DFT results

[PBEsol] Cr3Si-type Nb3Si: incompressibility = 196 GPa
[PBEsol] C54-TiSi2, +2.25% uniaxial strain along [010]: largest Si–ligand distance in the first coordination shell = 2.814 Å, average transverse strain = -0.132 %
[PET-OMat-S (machine-learned potential)] RuMoGeSi3 (space group P4mm): mean atomic volume = 13.9 Å^3/atom
[PET-OMat-S (machine-learned potential)] TiZnLi2O4 (space group P-6m2, no. 187) (remark: without LO-TO splitting): highest optical phonon frequency at Γ = 707 1/cm
[PBEsol] AlGa2YN4 (space group Pm, no. 6): a = 5.198 Å, unit cell dimension b = 3.304 Å, length of lattice vector c = 5.853 Å, volumetric mass density = 5.144 g/cc, avg. NN distance r_NN = 1.942 Å, conventional-cell β = 90.99 degrees
[PET-OMAD-S (machine-learned potential)] PbCsBr3 (space group I4/mcm, no. 140): formation enthalpy = -1.41 eV per atom
[MACE-MPA-0 (machine-learned potential)] Ag2Y (space group I4/mmm, no. 139), +0.75% shear strain between [110] and [001] (remark: without LO-TO splitting): highest optical phonon frequency at Γ = 149 1/cm
[PBEsol] rutile GeO2, -0.5% biaxial strain in the (001) plane: m_h* (harmonic average over directions) = 1.247 m0, ΔE vs. the undeformed cell = 0.683 meV/atom, average in-plane stress (tensile positive) = -1.841 GPa